Within r2SCAN with HSE06 band edges + a polaron self-interaction correction, a S-on-O substitution (S$_{\mathrm{O}}$) in cubic MgO [Fm$\bar{3}$m] (under the most favourable growth conditions for the dopant, Δμ_S = 0 eV and Δμ_O = -2.6 eV relative to the elemental phases) (remark: not checked against measurements) is found to have a formation energy with Fermi level at valence band top (charge +1) of 1.73 eV.
Within HSE06 on r2SCAN geometries, an O atom (bonded to 1 In and 2 Ga; 3.05 Å from the defect) at an O vacancy holding one H (charge +1; as H on metal; the missing O was bonded to 2 Ga and 1 Zn; nearest metals Ga at 1.7 Å, Zn at 1.8 Å, Ga at 2.8 Å, Zn at 3.4 Å and Ga at 3.7 Å) in amorphous InGaZnO4 of low density (5.24 g/cm³) (remark: such values missed their lab check; a learned potential made the glass; the structure isn't a minimum in HSE06; includes a lasting rearrangement of the glass) is found to have a quadrupole coupling C_Q of ¹⁷O of 4.79 MHz.
the reaction 3 Rh(CH2CHCH2)3(g) + 4 SiH4(g) → Rh3Si4(s) + 9 CH3CHCH2(g) + 7/2 H2(g) was studied in rev-vdW-DF2 (remark: this method missed its lab check, putting depositions too far uphill), where its electronic reaction energy equals -11.47 eV, its reaction free energy with each gas at 1 bar (200 °C) equals -15.45 eV, its reaction free energy with each gas at 1 bar (300 °C) equals -16.36 eV and its reaction free energy with each gas at 1 bar (400 °C) equals -17.26 eV.
Within ωB97M-V//ωB97X-D3(BJ), the gas-phase ion-pair formation e⁻ + Ge(iPr)Cl3 → GeCl3⁻ + iPr⁺ + e⁻ (remark: not checked against measurements) is found to have a thermochemical threshold energy at 0 K of 6.51 eV.
Hexanethiol adsorbed on amorphous SiO2 with 4.1 OH per nm² (1.45 nm² cell) was studied in transition-state theory on HSE06-D3(BJ)//r2SCAN+rVV10 (remark: not checked against measurements; one patch of a glass that a learned potential made; the slab has a lower form), where its Arrhenius activation energy of molecular desorption (250 °C) equals 1.05 eV, its log10 of the rate constant of molecular desorption in s⁻¹ (150 °C) equals 5.4, its log10 of the rate constant of molecular desorption in s⁻¹ (250 °C) equals 7.8, its log10 of the rate constant of molecular desorption in s⁻¹ (350 °C) equals 9.4 and its log10 of the rate constant of molecular desorption in s⁻¹ (450 °C) equals 10.6.
Within DD-r2SCAN, a Re-on-Hf substitution (Re$_{\mathrm{Hf}}$) in baddeleyite-type HfO$_2$ (net magnetization 2 μB (q = +1), 3 μB (q = 0)) (remark: a lower electronic state was found; the host also self-traps holes; such barriers missed their lab check, and real ones can be far lower) is found to have a Marcus capture barrier (hole capture at charge 0) of 0.43 eV.
An O atom (bonded to 2 Si at 1.69 to 1.70 Å with an angle of 115°; 2.3 Å from the defect's centre; 2.1 Å into the amorphous Si3N4 from the interface) at a Si dangling bond (backed by three N) (charge 0; spin moment 1 μB; 2.3 Å into the amorphous Si3N4 from the interface) in a stack of SiO$_2$-on-Si$_3$N$_4$ structure (model no. 2) was studied in PBEsol ΔSCF on HSE06 geometries (remark: atoms' shifts narrowly missed their lab check; one small model of the interface; includes this model's interface dipole), where its initial-state part of the O 1s shift (relative to the mean line inside the amorphous SiO2 without the defect) equals 0.20 eV and its final-state (screening) part of the O 1s shift (relative to the mean line inside the amorphous SiO2 without the defect) equals -0.93 eV.
interstitial C at the coincidence interface of C54 TiSi2(001) with two sheets of graphene (one solute atom per 0.59 nm², matched at 1:4 surface cells, rotated by 0.1°, graphene strained by -2.8% and -3.4%, with a the shortest axis and c the longest) was studied in rev-vdW-DF2 (remark: the same calculation in r2SCAN missed its lab check; an idealized interface, with no sites tried inside the graphene), where its Rice-Wang change in the work of separation per solute atom (negative if embrittling) (solute on the TiSi2 fracture surface) equals -0.30 eV.